Calculated properties

LiZrCu4 (space group F-43m) by PET-OMat-S (machine-learned potential) => G_VRH 47.80 GPa, Young's modulus E in the Hill approximation 124.8 GPa, elastic stiffness c11 157.7 GPa, elastic stiffness c12 81.30 GPa, elastic stiffness c44 55.51 GPa, VRH Poisson's ratio 0.305
Hf2N3V (space group Immm) by PET-OMat-S (machine-learned potential) => G_VRH 119.4 GPa, Young's modulus E in the Hill approximation 308.9 GPa, VRH Poisson's ratio 0.294, longitudinal wave speed cL in a polycrystal 5.990 km/s, speed of sound (shear waves, polycrystal) 3.238 km/s, Debye temperature from elastic wave velocities 484.7 K
LiS3V (space group Cm) by PET-MAD-S 1.6 (machine-learned potential) => G_VRH 6.12 GPa, Young's modulus E in the Hill approximation 16.33 GPa, VRH Poisson's ratio 0.334, longitudinal wave speed cL in a polycrystal 3.310 km/s, speed of sound (shear waves, polycrystal) 1.652 km/s, Debye temperature from elastic wave velocities 194.6 K
La3Y3Zn3AlIn2 (space group Imm2) by MACE-MPA-0 (machine-learned potential) => G_VRH 24.95 GPa, Young's modulus E in the Hill approximation 64.49 GPa, VRH Poisson's ratio 0.292, longitudinal wave speed cL in a polycrystal 3.781 km/s, speed of sound (shear waves, polycrystal) 2.048 km/s, Debye temperature from elastic wave velocities 228.4 K